According to r2SCAN, Hf5Ru4Au (space group P4/mmm, No. 123) has an interband part of Im ε(ω) at a photon energy of 3 eV of 14 and an interband part of Im ε(ω) at a photon energy of 5 eV of 13.

According to r2SCAN, W4Cr5 (space group I4/mmm, No. 139) has an average Bader volume of W of 16.8 Å3 and an average Bader volume of Cr of 11.9 Å3.

According to r2SCAN, Na2PdPtO4 (space group P2/m) has a shortest Pt–O bond length of 2.03 Å, a shortest Pd–O bond length of 2.05 Å and a shortest Na–O bond length of 2.27 Å.

According to r2SCAN, ZrNi5 (space group P6/mmm, No. 191) has a R(450 nm) of 57 %, a R(550 nm) of 63 %, a R(633 nm) of 67 % and a R(650 nm) of 67 %.

At the r2SCAN+rVV10 level, YSc4Sb5 (space group Immm) shows an Y 4d projected DOS at the Fermi level (states/eV per Y atom) of 0.17, a Sc 3d projected DOS at the Fermi level (states/eV per Sc atom) of 0.18, a Sb 5s projected DOS at the Fermi level (states/eV per Sb atom) of 0.001 and a Sb 5p projected DOS at the Fermi level (states/eV per Sb atom) of 0.082.

At the r2SCAN level, Hf3Mn2Cu (space group P4/mmm, No. 123) shows a density of states at the Fermi level of 0.90 per eV per atom.

At the r2SCAN+rVV10 shifted to the HSE06 gap level, C12H10Ho2O16 (space group P-1, No. 2) shows a long-wavelength limit of the optical refractive index n_∞ of 1.73, an electronic contribution to the dielectric constant of 2.99, an index of refraction n for 589 nm light of 1.76, a static electronic birefringence of 0.192, a birefringence at a wavelength of 589 nm of 0.217 and an Abbe number V_d of 31.

According to r2SCAN, α-molybdenum diboride (space group P6/mmm, No. 191) has a minimum B–B interatomic distance of 1.74 Å and a shortest Mo–B bond length of 2.41 Å.